Calculated properties

| crystal | system | theory | remark | free-surface segregation energy from a substitutional site in bulk CoSi (negative if bound) (solute on the CoSi fracture surface) [eV] |
|---|---|---|---|---|
| Mn substituted on the Si site in the B20 CoSi(001)/O-terminated low-quartz SiO$_{2}$(0001) coincidence interface | one solute atom per 1.54 nm², matched at 8:7 surface cells, rotated by 0°, SiO2 strained by 2.9% and 1.8% | r2SCAN | not checked against measurements; an idealized interface, with no sites tried inside the SiO2; the partner has distorted; r2SCAN probably overstates its magnetism; the host has moments that may be an artifact; the interface was relaxed in a higher electronic state; the fracture surfaces are metastable; the conductor would break within itself first; the bare oxygen-rich face may have a lower form | -0.97 |